First-principles data

compound, case, method, remark, E − Ewz [meV per formula unit]
zb-AlN:Dy with Dy on 25% of cation sites, "stress-free, Al₃₆Dy₁₂N₄₈ SQS supercell, one configuration", r2SCAN, not checked against measurements, 110.2
layered hexagonal (held flat) AlN with Si on 4.17% of the cation sites and C on 4.17% of the anion sites, "stress-free, one quasi-random Al46Si2C2N46 cell", PBEsol, not checked against measurements, 209.8
AlN in the NaCl (B1) structure containing 16.7% iron on the metal sites, "stress-free, Al₄₀Fe₈N₄₈ SQS supercell, one configuration", HSE06 on r2SCAN+rVV10 geometries, "the same calculation in r2SCAN+rVV10 missed its lab check; an electronic state is unsure; a structure has almost no gap, so the k-mesh may be too coarse", 302.3
layered hexagonal (held flat) Al0.75Sc0.25N with Mg on 4.17% of the cation sites and Zr on 4.17% of the cation sites, "stress-free, one quasi-random Al32Sc12Zr2Mg2N48 cell", r2SCAN+rVV10, not checked against measurements, 83.1
zinc blende GaN with Mg on 16.7% of the cation sites and Ta on 8.33% of the cation sites, "stress-free, one quasi-random Ga36Mg8Ta4N48 cell", r2SCAN, not checked against measurements, 80.7
rocksalt-structured Al₀.₇₅Sc₀.₂₅N with 2.08% of its cation sites taken by Mg and 2.08% by Hf, "stress-free, Al₃₄Sc₁₂HfMgN₄₈ SQS supercell, one configuration", HSE06 on r2SCAN+rVV10 geometries, the same calculation in r2SCAN+rVV10 missed its lab check, 149.7
rocksalt-structured ZnO with 4.17% of its cation sites taken by Na and 4.17% by Y, "stress-free, Zn₄₄Na₂Y₂O₄₈ SQS supercell, one configuration", HSE06 on r2SCAN+rVV10 geometries, the same calculation in r2SCAN+rVV10 missed its lab check, 210.3
cubic zinc-blende GaN with 4.17% of the cations substituted by Li and 8.33% by Ti, "stress-free, Ga₄₂Ti₄Li₂N₄₈ SQS supercell, one configuration", HSE06 on r2SCAN+rVV10 geometries, not checked against measurements, 49.5